Relaxed structures from a DFT study of atomic H adsorbed on Ir(111) precovered with 6.2 CN per nm²

They can include metastable forms and reference structures, such as a clean host or a free molecule. Learned potentials proposed many of the starting structures, and made any amorphous part.

A slab (C10HIr150N10), relaxed in rev-vdW-DF2 with the first 100 atoms held:
171
Lattice="13.643 0 0 -6.8215 11.8152 0 0 0 27.5" pbc="T T F"
Ir 1.364 0.788 6
Ir 4.093 0.788 6
Ir 6.821 0.788 6
Ir 9.55 0.788 6
Ir 12.279 0.788 6
Ir 0 3.151 6
Ir 2.729 3.151 6
Ir 5.457 3.151 6
Ir 8.186 3.151 6
Ir 10.914 3.151 6
Ir -1.364 5.514 6
Ir 1.364 5.514 6
Ir 4.093 5.514 6
Ir 6.822 5.514 6
Ir 9.55 5.514 6
Ir -2.729 7.877 6
Ir 0 7.877 6
Ir 2.729 7.877 6
Ir 5.457 7.877 6
Ir 8.186 7.877 6
Ir -4.093 10.24 6
Ir -1.364 10.24 6
Ir 1.364 10.24 6
Ir 4.093 10.24 6
Ir 6.822 10.24 6
Ir 0 0 8.228
Ir 2.729 0 8.228
Ir 5.457 0 8.228
Ir 8.186 0 8.228
Ir 10.914 0 8.228
Ir -1.364 2.363 8.228
Ir 1.364 2.363 8.228
Ir 4.093 2.363 8.228
Ir 6.822 2.363 8.228
Ir 9.55 2.363 8.228
Ir -2.729 4.726 8.228
Ir 0 4.726 8.228
Ir 2.729 4.726 8.228
Ir 5.457 4.726 8.228
Ir 8.186 4.726 8.228
Ir -4.093 7.089 8.228
Ir -1.364 7.089 8.228
Ir 1.364 7.089 8.228
Ir 4.093 7.089 8.228
Ir 6.821 7.089 8.228
Ir -5.457 9.452 8.228
Ir -2.729 9.452 8.228
Ir 0 9.452 8.228
Ir 2.729 9.452 8.228
Ir 5.457 9.452 8.228
Ir 0 1.575 10.456
Ir 2.729 1.575 10.456
Ir 5.457 1.575 10.456
Ir 8.186 1.575 10.456
Ir 10.914 1.575 10.456
Ir -1.364 3.938 10.456
Ir 1.364 3.938 10.456
Ir 4.093 3.938 10.456
Ir 6.822 3.938 10.456
Ir 9.55 3.938 10.456
Ir -2.729 6.301 10.456
Ir 0 6.301 10.456
Ir 2.729 6.301 10.456
Ir 5.457 6.301 10.456
Ir 8.186 6.301 10.456
Ir -4.093 8.665 10.456
Ir -1.364 8.665 10.456
Ir 1.364 8.665 10.456
Ir 4.093 8.665 10.456
Ir 6.821 8.665 10.456
Ir -5.457 11.027 10.456
Ir -2.729 11.027 10.456
Ir 0 11.027 10.456
Ir 2.729 11.027 10.456
Ir 5.457 11.027 10.456
Ir 1.364 0.788 12.684
Ir 4.093 0.788 12.684
Ir 6.821 0.788 12.684
Ir 9.55 0.788 12.684
Ir 12.279 0.788 12.684
Ir 0 3.151 12.684
Ir 2.729 3.151 12.684
Ir 5.457 3.151 12.684
Ir 8.186 3.151 12.684
Ir 10.914 3.151 12.684
Ir -1.364 5.514 12.684
Ir 1.364 5.514 12.684
Ir 4.093 5.514 12.684
Ir 6.822 5.514 12.684
Ir 9.55 5.514 12.684
Ir -2.729 7.877 12.684
Ir 0 7.877 12.684
Ir 2.729 7.877 12.684
Ir 5.457 7.877 12.684
Ir 8.186 7.877 12.684
Ir -4.093 10.24 12.684
Ir -1.364 10.24 12.684
Ir 1.364 10.24 12.684
Ir 4.093 10.24 12.684
Ir 6.822 10.24 12.684
Ir 10.906 0.002 14.92
Ir 9.53 2.345 14.909
Ir 12.277 2.347 14.92
Ir 1.352 2.367 14.922
Ir 4.072 2.351 14.91
Ir 6.802 2.351 14.893
Ir -0.013 4.707 14.908
Ir 2.731 4.71 14.922
Ir 5.449 4.729 14.919
Ir 8.165 4.711 14.905
Ir 10.896 4.718 14.896
Ir -1.389 7.077 14.923
Ir 1.351 7.078 14.886
Ir 4.078 7.071 14.91
Ir 6.819 7.079 14.913
Ir 9.528 7.093 14.923
Ir -2.732 9.437 14.925
Ir 2.71 9.442 14.908
Ir 5.442 9.441 14.9
Ir 8.165 9.433 14.911
Ir -0.01 9.456 14.918
Ir -4.113 11.803 14.889
Ir -1.383 11.797 14.91
Ir 1.363 11.801 14.922
Ir 6.798 11.803 14.914
Ir 5.373 1.523 17.04
Ir 9.47 3.886 17.037
Ir -0.067 6.25 17.036
Ir 4.009 8.61 17.038
Ir -5.509 10.994 17.037
Ir -0.038 1.56 17.114
Ir 10.868 1.564 17.101
Ir -1.379 3.946 17.146
Ir 1.323 3.923 17.107
Ir 4.056 3.908 17.108
Ir -2.717 6.288 17.116
Ir 5.417 6.282 17.104
Ir 8.17 6.265 17.144
Ir -4.119 8.639 17.11
Ir -1.394 8.633 17.111
Ir -0.045 11.008 17.104
Ir 2.687 10.989 17.108
Ir 2.719 1.559 17.152
Ir 8.168 1.575 17.153
Ir 6.819 3.919 17.156
Ir 2.719 6.305 17.156
Ir 1.362 8.648 17.15
Ir 6.805 8.629 17.199
Ir -2.748 11.028 17.155
Ir 5.419 11.033 17.204
H 6.786 10.243 18.174
C 7.41 0.684 18.718
C 1.574 1.395 18.73
C 11.498 3.065 18.715
C 5.662 3.698 18.715
C 1.969 5.41 18.723
C 9.317 6.086 18.724
C 0.215 8.443 18.72
C -3.46 10.118 18.732
C 4.224 10.872 18.749
C 6.112 7.663 18.757
N 0.568 1.323 19.385
N 10.91 2.236 19.359
N 4.66 3.594 19.374
N 1.381 4.582 19.369
N -3.321 6.031 19.381
N 5.547 6.863 19.449
N -0.794 8.352 19.369
N -4.03 9.275 19.373
N 3.248 10.755 19.437
N -0.004 11.672 19.362

A slab (C10HIr150N10), relaxed in rev-vdW-DF2 with the first 100 atoms held:
171
Lattice="13.643 0 0 -6.8215 11.8152 0 0 0 27.5" pbc="T T F"
Ir 1.364 0.788 6
Ir 4.093 0.788 6
Ir 6.821 0.788 6
Ir 9.55 0.788 6
Ir 12.279 0.788 6
Ir 0 3.151 6
Ir 2.729 3.151 6
Ir 5.457 3.151 6
Ir 8.186 3.151 6
Ir 10.914 3.151 6
Ir -1.364 5.514 6
Ir 1.364 5.514 6
Ir 4.093 5.514 6
Ir 6.822 5.514 6
Ir 9.55 5.514 6
Ir -2.729 7.877 6
Ir 0 7.877 6
Ir 2.729 7.877 6
Ir 5.457 7.877 6
Ir 8.186 7.877 6
Ir -4.093 10.24 6
Ir -1.364 10.24 6
Ir 1.364 10.24 6
Ir 4.093 10.24 6
Ir 6.822 10.24 6
Ir 0 0 8.228
Ir 2.729 0 8.228
Ir 5.457 0 8.228
Ir 8.186 0 8.228
Ir 10.914 0 8.228
Ir -1.364 2.363 8.228
Ir 1.364 2.363 8.228
Ir 4.093 2.363 8.228
Ir 6.822 2.363 8.228
Ir 9.55 2.363 8.228
Ir -2.729 4.726 8.228
Ir 0 4.726 8.228
Ir 2.729 4.726 8.228
Ir 5.457 4.726 8.228
Ir 8.186 4.726 8.228
Ir -4.093 7.089 8.228
Ir -1.364 7.089 8.228
Ir 1.364 7.089 8.228
Ir 4.093 7.089 8.228
Ir 6.821 7.089 8.228
Ir -5.457 9.452 8.228
Ir -2.729 9.452 8.228
Ir 0 9.452 8.228
Ir 2.729 9.452 8.228
Ir 5.457 9.452 8.228
Ir 0 1.575 10.456
Ir 2.729 1.575 10.456
Ir 5.457 1.575 10.456
Ir 8.186 1.575 10.456
Ir 10.914 1.575 10.456
Ir -1.364 3.938 10.456
Ir 1.364 3.938 10.456
Ir 4.093 3.938 10.456
Ir 6.822 3.938 10.456
Ir 9.55 3.938 10.456
Ir -2.729 6.301 10.456
Ir 0 6.301 10.456
Ir 2.729 6.301 10.456
Ir 5.457 6.301 10.456
Ir 8.186 6.301 10.456
Ir -4.093 8.665 10.456
Ir -1.364 8.665 10.456
Ir 1.364 8.665 10.456
Ir 4.093 8.665 10.456
Ir 6.821 8.665 10.456
Ir -5.457 11.027 10.456
Ir -2.729 11.027 10.456
Ir 0 11.027 10.456
Ir 2.729 11.027 10.456
Ir 5.457 11.027 10.456
Ir 1.364 0.788 12.684
Ir 4.093 0.788 12.684
Ir 6.821 0.788 12.684
Ir 9.55 0.788 12.684
Ir 12.279 0.788 12.684
Ir 0 3.151 12.684
Ir 2.729 3.151 12.684
Ir 5.457 3.151 12.684
Ir 8.186 3.151 12.684
Ir 10.914 3.151 12.684
Ir -1.364 5.514 12.684
Ir 1.364 5.514 12.684
Ir 4.093 5.514 12.684
Ir 6.822 5.514 12.684
Ir 9.55 5.514 12.684
Ir -2.729 7.877 12.684
Ir 0 7.877 12.684
Ir 2.729 7.877 12.684
Ir 5.457 7.877 12.684
Ir 8.186 7.877 12.684
Ir -4.093 10.24 12.684
Ir -1.364 10.24 12.684
Ir 1.364 10.24 12.684
Ir 4.093 10.24 12.684
Ir 6.822 10.24 12.684
Ir 10.904 0.007 14.92
Ir 9.533 2.35 14.919
Ir 1.354 2.367 14.921
Ir 4.074 2.353 14.91
Ir 6.806 2.36 14.897
Ir 12.277 2.351 14.922
Ir -0.019 4.713 14.908
Ir 2.729 4.712 14.919
Ir 5.451 4.734 14.925
Ir 8.171 4.71 14.904
Ir 10.893 4.722 14.905
Ir -1.384 7.078 14.901
Ir 1.348 7.084 14.898
Ir 4.081 7.073 14.911
Ir 6.816 7.079 14.901
Ir 9.544 7.09 14.941
Ir -2.736 9.432 14.92
Ir 2.707 9.443 14.928
Ir 5.446 9.442 14.893
Ir 8.173 9.428 14.918
Ir -0.021 9.458 14.925
Ir -4.109 11.802 14.895
Ir -1.381 11.798 14.909
Ir 1.364 11.807 14.928
Ir 6.804 11.806 14.912
Ir 5.375 1.526 17.04
Ir -0.063 6.252 17.033
Ir 4.028 8.613 17.043
Ir -5.535 10.976 17.041
Ir -0.036 1.546 17.111
Ir 10.871 1.56 17.104
Ir -1.379 3.943 17.145
Ir 1.321 3.923 17.103
Ir 4.06 3.908 17.108
Ir 9.471 3.926 17.054
Ir 2.715 6.308 17.148
Ir 5.417 6.282 17.107
Ir 8.187 6.266 17.107
Ir -4.129 8.62 17.126
Ir -1.384 8.634 17.142
Ir 1.374 8.653 17.119
Ir -0.038 11.013 17.107
Ir 2.694 11.002 17.114
Ir 5.453 11.017 17.15
Ir 2.724 1.562 17.15
Ir 8.173 1.587 17.16
Ir 6.828 3.938 17.163
Ir -2.757 6.277 17.194
Ir 6.813 8.664 17.153
Ir -2.746 11.03 17.151
C 7.414 0.691 18.722
C 1.575 1.353 18.719
C 11.515 3.045 18.715
C 5.665 3.716 18.719
C 1.967 5.411 18.718
H 8.244 6.207 18.705
C 6.024 7.792 18.714
C -0.238 8.459 18.725
C -3.496 10.134 18.719
C 4.305 10.815 18.721
C -2.674 6.227 19.145
N 10.928 2.208 19.35
N 1.383 4.565 19.344
N 0.566 1.246 19.366
N 4.661 3.607 19.373
N 5.424 6.969 19.358
N 0.779 8.401 19.365
N -4.095 9.311 19.363
N 3.289 10.728 19.361
N -0.004 11.672 19.353
N -2.603 6.185 20.315

A slab (C10HIr150N10), relaxed in rev-vdW-DF2 with the first 100 atoms held:
171
Lattice="13.643 0 0 -6.8215 11.8152 0 0 0 27.5" pbc="T T F"
Ir 1.364 0.788 6
Ir 4.093 0.788 6
Ir 6.821 0.788 6
Ir 9.55 0.788 6
Ir 12.279 0.788 6
Ir 0 3.151 6
Ir 2.729 3.151 6
Ir 5.457 3.151 6
Ir 8.186 3.151 6
Ir 10.914 3.151 6
Ir -1.364 5.514 6
Ir 1.364 5.514 6
Ir 4.093 5.514 6
Ir 6.822 5.514 6
Ir 9.55 5.514 6
Ir -2.729 7.877 6
Ir 0 7.877 6
Ir 2.729 7.877 6
Ir 5.457 7.877 6
Ir 8.186 7.877 6
Ir -4.093 10.24 6
Ir -1.364 10.24 6
Ir 1.364 10.24 6
Ir 4.093 10.24 6
Ir 6.822 10.24 6
Ir 0 0 8.228
Ir 2.729 0 8.228
Ir 5.457 0 8.228
Ir 8.186 0 8.228
Ir 10.914 0 8.228
Ir -1.364 2.363 8.228
Ir 1.364 2.363 8.228
Ir 4.093 2.363 8.228
Ir 6.822 2.363 8.228
Ir 9.55 2.363 8.228
Ir -2.729 4.726 8.228
Ir 0 4.726 8.228
Ir 2.729 4.726 8.228
Ir 5.457 4.726 8.228
Ir 8.186 4.726 8.228
Ir -4.093 7.089 8.228
Ir -1.364 7.089 8.228
Ir 1.364 7.089 8.228
Ir 4.093 7.089 8.228
Ir 6.821 7.089 8.228
Ir -5.457 9.452 8.228
Ir -2.729 9.452 8.228
Ir 0 9.452 8.228
Ir 2.729 9.452 8.228
Ir 5.457 9.452 8.228
Ir 0 1.575 10.456
Ir 2.729 1.575 10.456
Ir 5.457 1.575 10.456
Ir 8.186 1.575 10.456
Ir 10.914 1.575 10.456
Ir -1.364 3.938 10.456
Ir 1.364 3.938 10.456
Ir 4.093 3.938 10.456
Ir 6.822 3.938 10.456
Ir 9.55 3.938 10.456
Ir -2.729 6.301 10.456
Ir 0 6.301 10.456
Ir 2.729 6.301 10.456
Ir 5.457 6.301 10.456
Ir 8.186 6.301 10.456
Ir -4.093 8.665 10.456
Ir -1.364 8.665 10.456
Ir 1.364 8.665 10.456
Ir 4.093 8.665 10.456
Ir 6.821 8.665 10.456
Ir -5.457 11.027 10.456
Ir -2.729 11.027 10.456
Ir 0 11.027 10.456
Ir 2.729 11.027 10.456
Ir 5.457 11.027 10.456
Ir 1.364 0.788 12.684
Ir 4.093 0.788 12.684
Ir 6.821 0.788 12.684
Ir 9.55 0.788 12.684
Ir 12.279 0.788 12.684
Ir 0 3.151 12.684
Ir 2.729 3.151 12.684
Ir 5.457 3.151 12.684
Ir 8.186 3.151 12.684
Ir 10.914 3.151 12.684
Ir -1.364 5.514 12.684
Ir 1.364 5.514 12.684
Ir 4.093 5.514 12.684
Ir 6.822 5.514 12.684
Ir 9.55 5.514 12.684
Ir -2.729 7.877 12.684
Ir 0 7.877 12.684
Ir 2.729 7.877 12.684
Ir 5.457 7.877 12.684
Ir 8.186 7.877 12.684
Ir -4.093 10.24 12.684
Ir -1.364 10.24 12.684
Ir 1.364 10.24 12.684
Ir 4.093 10.24 12.684
Ir 6.822 10.24 12.684
Ir 2.717 0.004 14.918
Ir 1.347 2.344 14.91
Ir 4.093 2.349 14.924
Ir 6.809 2.366 14.919
Ir 9.527 2.354 14.911
Ir 12.26 2.352 14.891
Ir -0.02 4.714 14.906
Ir 2.711 4.714 14.892
Ir 5.439 4.709 14.909
Ir 8.185 4.717 14.923
Ir 10.902 4.73 14.923
Ir -1.363 7.073 14.925
Ir 1.356 7.094 14.921
Ir 4.071 7.075 14.9
Ir 6.807 7.078 14.9
Ir 9.532 7.069 14.921
Ir -2.746 9.439 14.891
Ir -0.018 9.436 14.914
Ir 2.724 9.438 14.912
Ir 8.16 9.439 14.921
Ir 5.435 9.456 14.924
Ir -1.385 11.804 14.91
Ir 1.346 11.803 14.893
Ir 4.074 11.799 14.908
Ir 6.818 11.801 14.925
Ir 10.827 1.525 17.039
Ir 1.282 3.886 17.037
Ir 5.375 6.251 17.036
Ir -0.082 10.975 17.04
Ir 5.417 1.543 17.108
Ir 2.684 1.559 17.106
Ir 8.178 1.561 17.149
Ir -1.371 3.921 17.148
Ir 6.77 3.925 17.105
Ir 9.513 3.904 17.108
Ir -2.746 6.275 17.113
Ir -0.029 6.267 17.107
Ir -4.147 8.63 17.051
Ir 1.331 8.645 17.107
Ir 4.069 8.628 17.144
Ir 6.804 8.673 17.11
Ir -5.494 11.007 17.114
Ir -2.737 11.008 17.15
Ir 5.415 11.012 17.106
Ir -0.016 1.578 17.154
Ir 4.077 3.938 17.156
Ir 2.729 6.283 17.154
Ir 8.165 6.288 17.247
Ir -1.378 8.663 17.161
Ir 2.707 11.03 17.152
H 8.642 7.545 18.317
C 12.871 0.689 18.721
C 7.029 1.336 18.715
C 3.334 3.041 18.725
C 11.126 3.701 18.717
C 1.579 6.055 18.717
C -2.037 7.729 18.747
C 5.199 8.477 18.737
C 1.993 10.121 18.728
C -3.885 10.819 18.724
C 7.391 5.311 18.755
N 6.024 1.223 19.368
N 2.745 2.213 19.37
N 10.125 3.591 19.375
N 6.821 4.501 19.434
N 0.589 5.936 19.388
N -2.573 6.869 19.392
N 6.203 8.434 19.393
N 1.426 9.285 19.382
N -4.893 10.756 19.377
N 5.451 11.678 19.36

A slab (C10Ir150N10), relaxed in rev-vdW-DF2 with the first 100 atoms held:
170
Lattice="13.643 0 0 -6.8215 11.8152 0 0 0 27.5" pbc="T T F"
Ir 1.364 0.788 6
Ir 4.093 0.788 6
Ir 6.821 0.788 6
Ir 9.55 0.788 6
Ir 12.279 0.788 6
Ir 0 3.151 6
Ir 2.729 3.151 6
Ir 5.457 3.151 6
Ir 8.186 3.151 6
Ir 10.914 3.151 6
Ir -1.364 5.514 6
Ir 1.364 5.514 6
Ir 4.093 5.514 6
Ir 6.822 5.514 6
Ir 9.55 5.514 6
Ir -2.729 7.877 6
Ir 0 7.877 6
Ir 2.729 7.877 6
Ir 5.457 7.877 6
Ir 8.186 7.877 6
Ir -4.093 10.24 6
Ir -1.364 10.24 6
Ir 1.364 10.24 6
Ir 4.093 10.24 6
Ir 6.822 10.24 6
Ir 0 0 8.228
Ir 2.729 0 8.228
Ir 5.457 0 8.228
Ir 8.186 0 8.228
Ir 10.914 0 8.228
Ir -1.364 2.363 8.228
Ir 1.364 2.363 8.228
Ir 4.093 2.363 8.228
Ir 6.822 2.363 8.228
Ir 9.55 2.363 8.228
Ir -2.729 4.726 8.228
Ir 0 4.726 8.228
Ir 2.729 4.726 8.228
Ir 5.457 4.726 8.228
Ir 8.186 4.726 8.228
Ir -4.093 7.089 8.228
Ir -1.364 7.089 8.228
Ir 1.364 7.089 8.228
Ir 4.093 7.089 8.228
Ir 6.821 7.089 8.228
Ir -5.457 9.452 8.228
Ir -2.729 9.452 8.228
Ir 0 9.452 8.228
Ir 2.729 9.452 8.228
Ir 5.457 9.452 8.228
Ir 0 1.575 10.456
Ir 2.729 1.575 10.456
Ir 5.457 1.575 10.456
Ir 8.186 1.575 10.456
Ir 10.914 1.575 10.456
Ir -1.364 3.938 10.456
Ir 1.364 3.938 10.456
Ir 4.093 3.938 10.456
Ir 6.822 3.938 10.456
Ir 9.55 3.938 10.456
Ir -2.729 6.301 10.456
Ir 0 6.301 10.456
Ir 2.729 6.301 10.456
Ir 5.457 6.301 10.456
Ir 8.186 6.301 10.456
Ir -4.093 8.665 10.456
Ir -1.364 8.665 10.456
Ir 1.364 8.665 10.456
Ir 4.093 8.665 10.456
Ir 6.821 8.665 10.456
Ir -5.457 11.027 10.456
Ir -2.729 11.027 10.456
Ir 0 11.027 10.456
Ir 2.729 11.027 10.456
Ir 5.457 11.027 10.456
Ir 1.364 0.788 12.684
Ir 4.093 0.788 12.684
Ir 6.821 0.788 12.684
Ir 9.55 0.788 12.684
Ir 12.279 0.788 12.684
Ir 0 3.151 12.684
Ir 2.729 3.151 12.684
Ir 5.457 3.151 12.684
Ir 8.186 3.151 12.684
Ir 10.914 3.151 12.684
Ir -1.364 5.514 12.684
Ir 1.364 5.514 12.684
Ir 4.093 5.514 12.684
Ir 6.822 5.514 12.684
Ir 9.55 5.514 12.684
Ir -2.729 7.877 12.684
Ir 0 7.877 12.684
Ir 2.729 7.877 12.684
Ir 5.457 7.877 12.684
Ir 8.186 7.877 12.684
Ir -4.093 10.24 12.684
Ir -1.364 10.24 12.684
Ir 1.364 10.24 12.684
Ir 4.093 10.24 12.684
Ir 6.822 10.24 12.684
Ir 10.904 0.007 14.922
Ir 9.537 2.342 14.913
Ir 1.354 2.367 14.922
Ir 4.074 2.352 14.91
Ir 6.807 2.355 14.893
Ir 12.277 2.351 14.924
Ir -0.019 4.712 14.911
Ir 2.729 4.711 14.922
Ir 5.447 4.729 14.922
Ir 8.172 4.71 14.899
Ir 10.898 4.717 14.904
Ir -1.384 7.076 14.902
Ir 1.348 7.082 14.899
Ir 4.078 7.071 14.914
Ir 6.811 7.082 14.89
Ir 9.546 7.091 14.929
Ir -2.732 9.436 14.916
Ir 2.704 9.443 14.925
Ir 5.445 9.442 14.895
Ir 8.172 9.434 14.914
Ir -0.02 9.456 14.927
Ir -4.109 11.803 14.896
Ir -1.38 11.798 14.913
Ir 1.364 11.803 14.929
Ir 6.805 11.806 14.914
Ir 5.377 1.529 17.042
Ir -0.069 6.25 17.037
Ir 4.032 8.61 17.04
Ir -5.534 10.974 17.042
Ir -0.037 1.546 17.113
Ir 10.87 1.56 17.107
Ir -1.381 3.944 17.15
Ir 1.321 3.924 17.106
Ir 4.06 3.908 17.109
Ir 9.466 3.933 17.053
Ir 5.424 6.286 17.113
Ir 8.184 6.266 17.054
Ir -4.133 8.611 17.121
Ir -1.388 8.63 17.144
Ir 1.375 8.651 17.121
Ir -0.038 11.011 17.109
Ir 2.695 11 17.114
Ir 2.723 1.561 17.151
Ir 8.173 1.587 17.157
Ir 6.835 3.946 17.16
Ir -2.769 6.276 17.188
Ir 2.721 6.31 17.156
Ir 6.813 8.655 17.16
Ir -2.746 11.028 17.15
Ir 5.457 11.01 17.15
C 7.421 0.688 18.722
C 1.575 1.357 18.721
C 11.514 3.043 18.718
C 5.67 3.696 18.71
C 1.973 5.408 18.722
C 6.194 7.695 18.743
C -0.243 8.45 18.725
C -3.511 10.139 18.712
C 4.307 10.79 18.717
C -2.865 6.199 19.138
N 10.928 2.201 19.347
N 1.386 4.563 19.348
N 0.566 1.252 19.367
N 4.665 3.573 19.361
N 5.663 6.829 19.387
N 0.772 8.392 19.368
N -4.117 9.324 19.36
N 3.291 10.701 19.358
N 0.006 11.666 19.352
N -2.926 6.127 20.307
